First-principles data

compound, space group, functional, density of states within about 0.4 eV of the Fermi level [states/eV per atom]
AlBaSi, P-6m2, rev-vdW-DF2, 0.531